Calculated properties

Q: What does a mean-field microkinetic model on RPBE//rev-vdW-DF2 (worse than guessing on published processes) give for thermal ALD of Cu on Cu(111) from [Cu(Me-amd)]2, then CH3CH2OH (doses: 10 Pa for 2 s then 100 Pa for 10 s, with 5 s purges, Me-amd: N,N'-dimethylacetamidinate) (remark: this model missed its lab check; the precursor already loosens a ligand as it lands; the model has no sink for the precursor's carbon, so any that stays limits growth; no growth of Cu; that may be false, as this functional puts deposition too far uphill)?
A: The net areal density of Cu atoms added per cycle at 100 °C is 0.00 atoms/nm², the net areal density of Cu atoms added per cycle at 200 °C is 0.00 atoms/nm², the net areal density of Cu atoms added per cycle at 300 °C is 0.00 atoms/nm² and the net areal density of Cu atoms added per cycle at 400 °C is 0.12 atoms/nm².